DFT results

crystal, symmetry, experiment, method, result
CoSe, I4/m, -, DFT (PBEsol), magnetization M 0.00 μB/atom
triclinic CaSnSiO₅, P-1, -, DFT (r2SCAN), shear modulus μ 60 GPa; Young's modulus E 154 GPa
cubic barium hexafluorostannate (BaSnF₆), Fm-3m, -, DFT (PBE), mean atomic volume 24.3 A^3/atom
hexagonal KHCl₂, P6₃/mmc, -, rev-vdW-DF2, ρ 1.57 g/cm3; formation energy with respect to competing phases 126 meV atom⁻¹
rock-salt europium monoselenide, -, formation enthalpy -450.4 kJ/mol (298 K), DFT (r2SCAN), E_form -2.33 eV atom⁻¹
rhombohedral manganese fluorotitanate (MnTiF₆), R-3, -, r2SCAN+U, mean atomic volume 14.0 A^3/atom
monoclinic As₂SeS₂, Cm, -, r2SCAN+rVV10, E_form -0.12 eV atom⁻¹
monoclinic trivanadium heptaoxide (V₃O₇), P2₁/m, -, r2SCAN+U, mean atomic volume 14.4 A^3/atom
CsRbSe, R-3, -, DFT (PBE), mean atomic volume 57.0 A^3/atom
trigonal Rb₂NaRhBr₆, P-3m1, -, r2SCAN+rVV10, magnetization M 0.00 μB/atom
monoclinic TlBSe₂S, Cc, -, optB86b-vdW, E_form -0.32 eV atom⁻¹
thiospinel CuNi₂S₄, -, -, r2SCAN+rVV10, maximum local magnetic moment 0.50 μ_B; magnetization 0.11 T; absolute DOS spin polarization at EF 89 %; ferromagnetic stabilization energy relative to the lowest competing magnetic order 16 meV per magnetic atom
monoclinic double perovskite Sr₂CaMoO₆, -, -, DFT (r2SCAN), shear modulus μ 63 GPa; Young's modulus E 162 GPa
rhombohedral Na₂MgSc₂S₅, R3m, -, r2SCAN+rVV10, E_form -1.94 eV atom⁻¹
tetragonal Be₂SiC₂, P4₂/nmc, -, DFT (PBE), magnetization M 0.00 μB/atom
CdI2-type manganese diiodide, -, "ordered moment 4.6 μB (trigonal, for Mn, 1.3 K)", r2SCAN+U, maximum local magnetic moment 4.65 μ_B; magnetization 0.00 T; ferromagnetic stabilization energy relative to the lowest competing magnetic order -1 meV per magnetic atom